Simulation summary

Crystal	Case	Theory	Remark	Binding energy (positive if bound) relative to interstitial H 3.2 Å into the amorphous SiO2 (Fermi level at the VBM of monoclinic HfO2) [eV]
oxygen-vacancy–hydrogen complex near the interface of m-HfO2(001) grown on a-SiO2	0.5 Å from interface 2 in m-HfO2	HSE06	one site in one model; includes a wider rearrangement of the stack; the passivant doesn't stay bonded at the defect; its depth differs with its charge; not checked against measurements	-0.59